Calculated properties

1. Ru (P63/mmc), in tension along [10-10], other stresses relaxed: r2SCAN bond length d of the most stretched Ru–Ru pair at a tensile strain of 0% 2.704 angstrom, bond length d of the most stretched Ru–Ru pair at a tensile strain of 1% 2.723 angstrom, bond length d of the most stretched Ru–Ru pair at a tensile strain of 2.5% 2.751 angstrom, bond length d of the most stretched Ru–Ru pair at a tensile strain of 5% 2.799 angstrom, bond length d of the most stretched Ru–Ru pair at a tensile strain of 7.5% 2.849 angstrom, bond length d of the most stretched Ru–Ru pair at a tensile strain of 10% 2.899 angstrom
2. AlRu (Pm-3m), under a constant hydrostatic pressure of 4 GPa, in tension along [100], other stresses relaxed, stress and strain counted from the hydrostatic state: r2SCAN bond length d of the most stretched Ru–Ru pair at a tensile strain of 20% 3.556 angstrom